Calculated properties

Compound, Space group, Functional, Result
monoclinic Bi2 F2 O4 Zr1, "P2_1/c, no. 14", hybrid DFT (HSE06), net spin moment 0.00 μB per atom
alpha-CuMoO4, P-1, r²SCAN+U, D_calc 4.26 g/cc; decomposition energy (negative if stable) 12 meV/atom
monoclinic Bi4 Ga4 In6 O21 Sc2, "Cm, no. 8", DFT (r2SCAN), bulk elastic modulus 125 GPa
tetragonal B1 Nd1 Pt3, "P4mm, no. 99", DFT (r2SCAN), D_calc 14.98 g/cc; decomposition energy (negative if stable) -40 meV/atom; N(EF) 0.12 per eV per atom